First-principles data

We ran r²SCAN on a 2D sheet of VSnS4 (strained +1% along both in-plane axes) and found that its work function is 6.31 eV.
When cubic SrVO3 (↑↓↑↓ spin stacking of (111) planes) is calculated with GGA-PBEsol (remark: doubtful), the largest on-site spin moment is 0.002 Bohr magnetons.
When HgNb2 (P63/mmc) is calculated with MACE-MPA-0 (machine-learned potential), the formation energy is 0.24 eV/atom.
We ran GGA-PBE on ordered In0.5Ga0.5Te (I222, No. 23) (uniaxial [100] strain of +0.75%) and found that its first-shell Ga bond distance (max.) is 3.640 Å and its average Poisson strain is -0.194 %.
When SnTiS2Te2 (Pm, No. 6) is calculated with PBE+D3(BJ), the calculated density is 5.367 g/cm³, the nearest-neighbor distance averaged over all atoms is 2.568 Å, the a-axis length is 6.229 Å, the unit-cell edge length b is 3.608 Å, the c is 6.698 Å and the lattice parameter β (conventional cell) is 92.75 deg.
We ran PBE+D2 on CuAlF2Cl2 (P4mm, No. 99) and found that its calculated bandgap is 0.84 eV.
When ordered Mg0.5Zn0.5Cl2 (I41/amd, No. 141) is calculated with GGA-PBE, the formation energy is -1.10 eV/atom.
When In3AlB2P6 (Cm, No. 8) (P = 2.5 GPa) is calculated with r²SCAN, the volume is 19.0 Å3/atom.